DFT (r2SCAN) run on SnIn₂GeSe₄ (P2/m, #10) finished: calculated band gap = 0.00 eV
OFR2 run on Zn₃CdSe₃Te (Cm, #8) finished: atomic volume = 25.1 Å³ per atom
DFT-PBEsol run on CdNa₂S₂ (P3m1, #156) finished: lowest ω_opt(Γ) (< 0 if imaginary) = 86.03 cm-1
DFT-PBEsol run on LaAuOS (Cmme) finished: lowest ω_opt(Γ) (< 0 if imaginary) = 38.57 cm-1
PET-MAD-S 1.6 (machine-learned potential) run on lithium metatitanate (Imm2, #44) finished: shear modulus (VRH average) = 80.43 GPa, VRH Young's modulus = 195.2 GPa, isotropic Poisson ratio (VRH) = 0.213, isotropic aggregate V_P = 7.897 km s⁻¹, shear sound speed (polycrystalline) = 4.766 km s⁻¹, Debye characteristic temperature from elastic data = 766.4 K
r2SCAN+rVV10 run on V₂MgO₅ (Cmcm, #63) finished: highest spin moment of any atom = 0.777 μ_B
DFT-PBEsol run on Y₃As₂Bi (P3̄m1, #164), +1.6% biaxial strain in the (0001) plane, other dimensions held finished: density of states within about 0.2 eV of the Fermi energy = 0.223 states/eV per atom, strain energy = 6.477 meV per atom, direction-averaged in-plane stress σ_ip (positive for tension) = 2.446 GPa
TASK run on In₂ScN₃ (Imm2, #44) finished: conduction-band effective mass = 0.30 m0
DFT-PBEsol run on strontium disilicide (P3̄m1, #164) finished: density of states within about 0.4 eV of the Fermi energy = 0.258 states/eV per atom, shear modulus (VRH average) = 37.11 GPa, VRH Young's modulus = 92.05 GPa, single-crystal elastic constant C11 = 137.0 GPa, single-crystal elastic constant C12 = 49.91 GPa, single-crystal elastic constant C13 = 32.10 GPa
DFT (r2SCAN) run on SnGe6Si (P3m1), at 0.5 GPa finished: unit-cell parameter a = 4.055 Å, lattice parameter c = 13.32 Å, density = 5.099 g/cm³, ⟨d_NN⟩ = 2.466 Å, shortest Sn–neighbor distance in the first coordination shell = 2.557 Å, first-shell Sn bond distance (max.) = 2.604 Å
PET-MAD-S 1.6+D3(BJ) (machine-learned potential) run on Cd5ZnSe3Te3 (P3m1) finished: bulk modulus B = 45 GPa
DFT (r2SCAN) run on Lu₃MgO (Pm3̄m, #221) finished: density of states within about 0.2 eV of the Fermi energy = 0.472 states/eV per atom, orientationally averaged unscreened plasma frequency = 3.415 eV, ⟨ρλ⟩ (orientational average) = 18.80 10⁻¹⁶ Ω m²
optB86b-vdW run on InTa₄GeN₂ (P6̄m2, #187) finished: atomic volume = 14.7 Å³ per atom
rVV10 run on indium monotelluride (C2/m, #12) (remark: without LO-TO splitting) finished: top zone-centre optical mode = 189 cm-1
DFT-PBEsol run on ordered Ga₀.₅In₀.₅Bi (R3m, #160) finished: lowest ω_opt(Γ) (< 0 if imaginary) = 24.18 cm-1
r2SCAN+D3(BJ) run on AcF₂I (P3̄m1, #164) finished: atomic volume = 24.2 Å³ per atom
MACE-MPA-0 (machine-learned potential) run on Sn₂ZnCdAs₄ (I4̄, #82), at 1.5 GPa finished: atomic volume = 27.1 Å³ per atom
DFT-PBEsol run on zirconium germanate (Cmmm, #65) finished: shear sound speed (polycrystalline) = 4.348 km s⁻¹, Debye characteristic temperature from elastic data = 646.5 K
r2SCAN+SOC run on SnSr₂SiGe (Pm, #6) finished: calculated band gap = 0.00 eV
DFT (r2SCAN) run on Cd₂ZnMgTe₄ (Cm, #8), -3% biaxial strain in the (010) plane finished: atomic volume = 32.1 Å³ per atom
hybrid DFT (HSE06) run on ordered Ga₀.₅Al₀.₅N (P4̄m2, #115) finished: calculated band gap = 4.08 eV
DFT (r2SCAN) run on GaCuGe (P4/nmm, #129) finished: density = 6.970 g/cm³, ⟨d_NN⟩ = 2.515 Å, unit-cell parameter a = 4.094 Å, lattice parameter c = 5.855 Å, average distance from the Ge site to its 4 nearest neighbors = 2.513 Å
PET-OMAD-S (machine-learned potential) run on Ti4C2AsP (P-6m2) finished: lowest ω_opt(Γ) (< 0 if imaginary) = 141.6 cm-1
hybrid DFT (HSE06) run on Ir₂Hf₂Ca (I4/mmm, #139) finished: calculated band gap = 0.00 eV
TM run on Ba2As2O7 (Imma) finished: conduction-band effective mass = 0.31 m0
PET-MAD-S 1.6 (machine-learned potential) run on NbWC (P3̄m1, #164) finished: bulk modulus B = 264 GPa
rVV10 run on In5GaSe3S3 (P3m1), +2.25% biaxial strain in the (0001) plane, other dimensions held finished: strain energy = 7.768 meV per atom, direction-averaged in-plane stress σ_ip (positive for tension) = 1.875 GPa
DFT-PBEsol run on HgPbNa₂Cl₆ (R3, #146), -1.5% uniaxial strain along [1-100] finished: lowest ω_opt(Γ) (< 0 if imaginary) = 49.71 cm-1, mean clamped-ion dielectric constant = 3.894, orientationally averaged refractive index in the long-wavelength limit = 1.973
LDA (VWN) run on Hf2W3VC6 (P3m1) finished: density of states within about 0.4 eV of the Fermi energy = 0.409 states/eV per atom
PET-OMAD-S (machine-learned potential) run on SrSc2ZrO6 (P-3m1) finished: bulk modulus B = 145 GPa
DFT (r2SCAN) run on VTa₂C₃ (P3̄m1, #164) finished: density of states within about 0.2 eV of the Fermi energy = 0.385 states/eV per atom, orientationally averaged unscreened plasma frequency = 5.471 eV, in-plane Drude plasma frequency = 5.523 eV, Drude plasma frequency for light polarized along c = 5.365 eV, ⟨ρλ⟩ (orientational average) = 9.280 10⁻¹⁶ Ω m², (ρλ)_ab = 9.006 10⁻¹⁶ Ω m²
HSEsol run on Li2Tl2STe2Se (C2) finished: isotropic aggregate V_P = 2.917 km s⁻¹, shear sound speed (polycrystalline) = 1.532 km s⁻¹, Debye characteristic temperature from elastic data = 167.3 K